Al3Ga3N5As [P3m1, #156] by SevenNet-0 (machine-learned potential) -> elastic stiffness constant C44 1.20 GPa, polycrystalline Poisson's ratio ν (Hill average) 0.377
Mn6ZnSn [P-6m2, #187], keeping the Mn6ZnGe lattice by DFT (PBEsol) -> mean distance to the closest neighbouring atom 2.407 Å, mean Sn-site bond distance (CN = 12) 2.555 Å
BaSiS3 [C2/m, #12], keeping the BaSiSe3 lattice by EV93 -> effective mass of electrons 0.82 m_e
Bi2GeO5 [Cmc21], +2% biaxial strain in the (100) plane by DFT (r2SCAN) -> d_max from O to its first coordination shell 2.816 Å, out-of-plane strain ε⊥ for the (100) orientation -1.469 %
RbIF [I4/mmm, #139] by PET-MAD-S 1.6 (machine-learned potential) -> bulk modulus 21 GPa
CaLaAgSSe2 [Cmcm] by PET-MAD-S 1.6 (machine-learned potential) (remark: without LO-TO splitting) -> highest Γ-point phonon frequency 234 1/cm
Fe7Mn3 [P3m1] by DFT (r2SCAN) (remark: doubtful: the cells may be in different spin or electronic states, so their differences needn't come from the stated change) -> density of electronic states g(E) within roughly 0.2 eV on either side of the Fermi level 1.190 states/eV per atom
FeCo2Pd [P3m1] by DFT (PBEsol) -> formation enthalpy 0.10 eV per atom
ordered Cd0.8Mg0.2S [I-4m2, #119] by AM05 (remark: doubtful: it includes the strain energy of another functional's geometry) -> formation enthalpy -0.73 eV per atom
La2PbTiO6 [R3, #146] by DFT (PBEsol) (remark: doubtful) -> directionally averaged hole effective mass (harmonic mean) 1.774 m_e
Cs4RbCuSb2 [R-3m, #166], +1% uniaxial strain parallel to [1-100] by DFT (PBEsol) -> mean atomic volume 42.3 Å3/atom
Mn5Co6In [Cmmm] by SevenNet-l3i5 (machine-learned potential) -> GH 75.07 GPa, VRH-averaged elastic modulus E 185.6 GPa, polycrystalline Poisson's ratio ν (Hill average) 0.236, longitudinal acoustic velocity (polycrystalline average) 5.151 km/s, polycrystalline transverse sound velocity 3.026 km/s, elastic Debye temperature θD 429.8 K
MnCoAl2 [P4/mmm, #123] by WC -> mean atomic volume 11.9 Å3/atom
C10H10Cl2HgN6O2 [P-1, #2], at 1.5 GPa by DD-RSH-CAM -> computed lowest direct band-gap energy E_dir 5.337 eV
Au4CoSn2S7 [C2, #5] by DFT (PBEsol) (remark: not the ground state) -> net spin moment 0.21 μB/atom
Ti5Al [P-62m] by DFT (r2SCAN) -> mean atomic volume 16.9 Å3/atom
Ta3MgN [Cmcm, #63] by hybrid DFT (HSE06) -> computed band gap Eg 0.00 eV
GeH3Cl [Cmc21, #36], +2% (001) biaxial strain, out-of-plane dimension fixed by HSE06+D3 -> computed lowest direct band-gap energy E_dir 6.317 eV, strain energy 0.132 meV atom⁻¹, mean in-plane stress (negative in compression) 0.250 GPa
Co2Pt [Cmcm, #63], -1.2% uniaxial strain parallel to [100] by r2SCAN+rVV10 -> density of electronic states g(E) within roughly 0.2 eV on either side of the Fermi level 0.603 states/eV per atom, spin polarization around the Fermi energy -57.29 %, maximum site-projected spin moment 2.014 μB, orbital magnetic moment of the most magnetic element 0.049 μB, strain energy 1.053 meV atom⁻¹, uniaxial stress σ (positive in tension) -2.123 GPa
Au2Al2GeO6 [C2/m, #12] by SOGGA11-X -> computed band gap Eg 3.80 eV
Pb3CdSeTe3 [Cm, #8], (001) plane strained biaxially by +3% by DFT (r2SCAN) -> strain energy 11.76 meV atom⁻¹, mean in-plane stress (negative in compression) 0.806 GPa
Mo4Au3O12 [Im-3, #204], (001) plane strained biaxially by -1% by DFT (PBEsol) -> mean atomic volume 11.5 Å3/atom
Pd2Pb [P63/mmc, #194], (0001) plane strained biaxially by -2% by DFT (PBEsol) -> strain energy 13.46 meV atom⁻¹, mean in-plane stress (negative in compression) -6.262 GPa
MnCr2GeS6 [R3, #146], R3 atomic arrangement with 38% mixed pairs by DFT (r2SCAN) -> mean atomic volume 17.9 Å3/atom